DFT results

DD-PBE0 on HSE06 geometries predicts that an aluminum dopant on a silicon site paired with an oxygen vacancy (Al_{Si}–V_{O}) in zircon (ZrSiO4) (charge +2, spin 1/2, about C1 symmetry, nucleus: Si with 4 O at 1.61 to 1.68 Å, 3.31 Å from the atom with the most spin) (remark: the isotropic part lacks core polarization) has an isotropic ²⁹Si hyperfine coupling a of 1.17 MHz and an axial ²⁹Si hyperfine coupling b (A∥ = a + 2b) of -0.41 MHz. DD-PBE0 on HSE06 geometries predicts that B on C's site next to Ge on Si's site in 4H-SiC (P63mc) (4H polytype, charge +1, spin 1, on the hexagonal site of Si and the quasi-cubic site of C, about C1 symmetry, nucleus: Si with 3 C at 1.87 to 1.88 Å and 1 B at 2.00 Å, 2.0 Å from the atom with the most spin) (remark: the ground state is unsure; the isotropic part lacks core polarization) has an isotropic ²⁹Si hyperfine coupling a of 2.64 MHz and an axial ²⁹Si hyperfine coupling b (A∥ = a + 2b) of -7.69 MHz. DFT-HSE06 gives S on O's site next to Zr on Si's site in α-quartz SiO2 (P3221) (charge -1, spin 1/2, about C1 symmetry, nucleus: Si with 4 O at 1.60 to 1.62 Å, 5.05 Å from the atom with the most spin) (remark: the isotropic part lacks core polarization) an isotropic ²⁹Si hyperfine coupling a of -11.4 MHz and an axial ²⁹Si hyperfine coupling b (A∥ = a + 2b) of -0.53 MHz. PBEsol on HSE06 geometries predicts that a fluorine dopant on an oxygen site paired with an oxygen vacancy (F_{O}–V_{O}) in hafnon (HfSiO4) (charge 0, spin 1/2, about Cs symmetry, nucleus: Si with 2 O at 1.69 Å, with the most spin) (remark: this charge is never the stable one; the isotropic part lacks core polarization) has an isotropic ²⁹Si hyperfine coupling a of -32.3 MHz and an axial ²⁹Si hyperfine coupling b (A∥ = a + 2b) of -53.9 MHz. PBEsol on HSE06 geometries gives a germanium dopant on a zirconium site paired with a silicon dopant on a zirconium site (Ge_{Zr}–Si_{Zr}) in monoclinic ZrO2 (charge +1, spin 1/2, about C1 symmetry, nucleus: Si with 4 O at 1.64 to 1.68 Å, part of the defect, 2.84 Å from the atom with the most spin) (remark: the isotropic part lacks core polarization) an isotropic ²⁹Si hyperfine coupling a of 16.5 MHz and an axial ²⁹Si hyperfine coupling b (A∥ = a + 2b) of 0.75 MHz. PBEsol on HSE06 geometries predicts that a substitutional zinc atom paired with an interstitial chromium atom (Zn_{Si}–Cr_{i}) in diamond cubic Si (charge 0, spin 2, about Cs symmetry, nucleus: Si with 3 Si at 2.34 to 2.36 Å, 1 Zn at 2.53 Å and 1 Cr at 2.61 Å, 2.61 Å from the atom with the most spin, mean of 2 alike) (remark: the isotropic part lacks core polarization) has an isotropic ²⁹Si hyperfine coupling a of 12.4 MHz and an axial ²⁹Si hyperfine coupling b (A∥ = a + 2b) of 2.08 MHz. PBEsol on HSE06 geometries predicts that Pd on Si's site in zinc-blende SiGe (F-43m) (an ordered alloy, charge -1, spin 1/2, about C1 symmetry, nucleus: Si with 4 Ge at 2.40 to 2.41 Å, 3.99 Å from the atom with the most spin, mean of 2 alike) (remark: not the lowest state that a search found; the ground state is unsure; sensitive to the k-mesh; rough, as it's sensitive to the k-mesh; the isotropic part lacks core polarization) has an isotropic ²⁹Si hyperfine coupling a of -9.28 MHz and an axial ²⁹Si hyperfine coupling b (A∥ = a + 2b) of -1.48 MHz. PBEsol on HSE06 geometries gives a vanadium dopant on a silicon site in β-Si3N4 (P63/m) (charge -1, spin 1, about Cs symmetry, nucleus: Si with 4 N at 1.67 to 1.75 Å, 2.96 Å from the atom with the most spin, mean of 2 alike) (remark: the isotropic part lacks core polarization) an isotropic ²⁹Si hyperfine coupling a of -15.7 MHz and an axial ²⁹Si hyperfine coupling b (A∥ = a + 2b) of -0.81 MHz.